First-principles data

Q: What does DFT (r2SCAN) give for N on O's site with added F near the interface of amorphous Al2O3 on amorphous InGaZnO4 (6.5 Å into the amorphous InGaZnO4 from interface 1) (remark: one site in one model; a metastable level in HSE06; the glass itself may hold the carrier; includes a wider rearrangement of the stack; its depth differs with its charge; the same calculation in HSE06 missed its lab check)?
A: The defect level (+3/+2) above EV of a-InGaZnO4 is 0.54 eV and the defect level (-1/-2) above EV of a-InGaZnO4 is 0.55 eV.

Q: What does TASK give for O vacancy in the vicinity of the a-InGaZnO4/a-SiO2 interface (2.2 Å into the a-InGaZnO4 from interface 2) (remark: one site in one model; the glass itself may hold the carrier; includes a wider rearrangement of the stack; an unsure charge correction; a lower structure may be missing; the same calculation in HSE06 missed its lab check)?
A: The defect level (+2/0) above EV of a-InGaZnO4 is 1.91 eV.